Simulation summary

amorphous In-Ga-Zn-O (In:Ga:Zn = 1:2:1), In atom (bonded to 5 O; 2.86 Å from the defect) at interstitial H (charge +1; as a hydroxyl; nearest metals Zn at 2.2 Å, Zn at 2.6 Å, Ga at 2.7 Å, Ga at 2.8 Å and In at 2.9 Å)
functional: DFT-r2SCAN
remark: not checked against measurements; a learned potential made the glass; without the cell's charged background, about 0.2 eV higher per unit of positive charge; with the core hole its sign may differ
initial-state In 1s binding-energy shift (relative to its element's mean in the defect-free film): 0.58 eV
initial-state In 1s binding-energy shift (relative to the same atom without the defect): 0.18 eV

diamond cubic Si [Fd-3m], Pt on Si's site next to Se on Si's site, charge +1, spin 1/2, about C1 symmetry, nucleus: Si with 4 Si at 2.35 to 2.36 Å, 3.87 Å from the atom with the most spin
functional: DFT-HSE06
remark: sensitive to the k-mesh
net spin on the atom (in its Voronoi cell): 0.046 electrons
net s spin on the atom (in its PAW sphere): 0.004 electrons
net p spin on the atom (in its PAW sphere): 0.013 electrons
net d spin on the atom (in its PAW sphere): 0.003 electrons

reaction in water in which H2SO5 oxidizes the Si–H bond of Si(SiH3)F2–H (a molecular model of silicon), 3 further explicit waters, etchant at 1 mol/L, its parts already together, multistep oxidation
functional: ωB97M-V/SMD//B3LYP-D4
remark: this method missed its lab check
gas-phase electronic part of the Gibbs energy barrier at 25 °C: 110.1 kJ/mol
continuum solvation part of the Gibbs energy barrier at 25 °C: -68.0 kJ/mol
zero-point part of the Gibbs energy barrier at 25 °C: 2.1 kJ/mol
thermal enthalpy part of the Gibbs energy barrier at 25 °C: -0.7 kJ/mol
entropic (-TΔS) part of the Gibbs energy barrier at 25 °C: 53.7 kJ/mol

NbP [I4_1md], freestanding 0.67 nm (100) film, 4 atomic layers, with 2.6 F atoms/nm² adsorbed in an ordered layer on the top face, 300 K, current along [010], by projection on atomic spheres
functional: DFT-r2SCAN
share of the ballistic conductance (on the adsorbed F): 0.7 %
share of the ballistic conductance (layer 1 from the top, Nb/P): 25.1 %
share of the ballistic conductance (layer 2 from the top, Nb/P): 18.1 %
share of the ballistic conductance (layer 3 from the top, Nb/P): 21.5 %
share of the ballistic conductance (layer 4 from the top, Nb/P): 34.6 %

one Zr atom on free-standing monolayer 1H-MoSe2 with a vacancy of one Mo and all its six Se neighbours, where it lands, in a periodic sheet of 74 atoms
functional: HSE06+rVV10 on r2SCAN+rVV10 geometries
highest filled level relative to the vacuum (on the atom's side): -5.72 eV
lowest empty level relative to the vacuum (on the atom's side): -5.25 eV

C_i near the SiO2/4H-SiC(11-20) interface, 2.5 Å into the amorphous SiO2 from interface 2, bonded to 2 O + 1 Si at charge +2, bonded to 2 O + 1 Si at charge -2
functional: DFT-r2SCAN
remark: one site in one model; includes a wider rearrangement of the stack; the defect moves or rebonds away from this site; the same calculation in HSE06 missed its lab check
transition level above valence band of 4H-SiC (+1/0): 0.62 eV

zinc-blende GaAs [F-43m], As on Ga's site next to Zn on Ga's site, in its lowest form at each charge
functional: DFT-r2SCAN
lowest principal value of the elastic dipole (positive if it expands the crystal) (charge 0): 1.8 eV
middle principal value of the elastic dipole (positive if it expands the crystal) (charge 0): 3.3 eV
highest principal value of the elastic dipole (positive if it expands the crystal) (charge 0): 3.6 eV

tetragonal SrTiO3, vanadium substitutional on titanium, charge -1, spin 1, about C1 symmetry, nucleus: V with 6 O at 1.96 to 2.03 Å, part of the defect and with the most spin
functional: DD-PBE0 on HSE06 geometries
remark: some of the distortion may be the host's own
net spin on the atom (in its Voronoi cell): 1.686 electrons